First-principles data

With PET-MAD-S 1.6 (machine-learned potential), we obtain for CaMg2CdTeSe3 (space group Immm) (remark: doubtful: the cell and its end members may not have kept one structure) an energy of mixing from CaMg2CdSe4 and CaMg2CdTe4 in the I4/mmm structure of 38.16 meV/atom.